First-principles data

[r2SCAN+U] Sr₂FeAlO₆ in Fm-3m: real part of the relative permittivity at 633 nm = 3.7, Im(ε) at 633 nm = 11
[r²SCAN] SrLa₃O₄Se₃ in Amm2: imaginary part of the dielectric constant due to interband transitions at 3 eV = 0.94, imaginary part of the dielectric constant due to interband transitions at 5 eV = 3.4
[r²SCAN] Ca₂GeSi in P2₁/m: elastic constant C44 = 49.6 GPa, elastic constant C55 = 35.3 GPa, elastic constant C66 = 40.0 GPa, elastic constant C15 = -0.5 GPa, elastic constant C25 = 0.1 GPa, elastic constant C35 = 2.4 GPa
[r2SCAN+rVV10] K2UTiSe4 in P2/m: average Bader volume per K atom = 21.0 Å3, average Bader volume per U atom = 21.2 Å3, average Bader volume per Ti atom = 12.3 Å3, average Bader volume per Se atom = 35.1 Å3
[r2SCAN+rVV10] AgScNpSe4 in Imma: V_zz(Ag) = -3.60 ×10²¹ V/m², quadrupole asymmetry parameter for silver = 0.38, V_zz(Sc) = -0.21 ×10²¹ V/m², quadrupole asymmetry parameter for scandium = 0.88, magnitude of e²qQ/h at the Sc site = 1.13 MHz, position of the highest-frequency peak in the scandium NQR spectrum = 0.222 MHz
[r²SCAN] Y₂MgC in P6₃/mmc: largest magnetic moment from the spin density integrated over an atomic sphere = 0.08 Bohr magnetons, avg. spin splitting (VBM − 1 eV to VBM) = 0.032 eV, average spin splitting within 1 eV above the conduction band minimum = 0.021 eV, max. current spin polarization P_max = 0.0 %, altermagnetic stabilisation energy, min E_other − min E_AM = 6.1 meV per magnetic atom
[r2SCAN+U] CaLaCrTiO₆ in Pc: paramagnetic Curie–Weiss temperature = -65 K
[r2SCAN+rVV10] Bi3Se2S2Cl in C2/m: calculated minimum direct band gap = 1.14 eV, calculated band gap including spin-orbit coupling = 0.11 eV
[r2SCAN+rVV10] WMoTe₄ in Cmm2 (remark: elastically unstable): elastic constant C44 = -7.7 GPa, elastic constant C55 = 51.4 GPa, elastic constant C66 = 22.5 GPa
[r2SCAN+U] BaCo₂O₄ in Pmmn: energy above the convex hull = 14 meV per atom, density = 6.14 g/cc
[r²SCAN] HoRu₂Ge₂ in I4/mmm: Ho 5d PDOS per atom integrated over occupied states = 1.9, DOS-weighted average of E − E_F over occupied Ho 5d states = -2.71 eV, Ru 4d PDOS per atom integrated over occupied states = 7.5, DOS-weighted average of E − E_F over occupied Ru 4d states = -2.26 eV, Ge 4s PDOS per atom integrated over occupied states = 1.3, DOS-weighted average of E − E_F over occupied Ge 4s states = -9.37 eV
[r2SCAN+U] VP₃O₉ in Cc: elastic constant C44 = 46.4 GPa, elastic constant C55 = 46.4 GPa, elastic constant C66 = 56.2 GPa, elastic constant C15 = -13.0 GPa, elastic constant C25 = -5.4 GPa, elastic constant C35 = -4.3 GPa
[r²SCAN] La₃YNi₄ in Pmm2: calculated band-gap energy = 0.00 eV
[r2SCAN+U+rVV10] KNiScCl₆ in P312: average Bader volume per K atom = 21.6 Å3, average Bader volume per Ni atom = 10.2 Å3, average Bader volume per Sc atom = 9.6 Å3, average Bader volume per Cl atom = 31.5 Å3
[r2SCAN+rVV10] Rb₃Np₃ZrSe₈ in R-3m: valence band edge splitting ΔE_v between spin channels = 1.53 eV, spin splitting between the conduction band edges = 0.31 eV
[r²SCAN] HoWO₄Br in P-1: elastic constant C11 = 96.8 GPa, elastic constant C12 = 23.2 GPa, elastic constant C13 = 40.2 GPa, elastic constant C22 = 134 GPa, elastic constant C23 = 25.7 GPa, elastic constant C33 = 120 GPa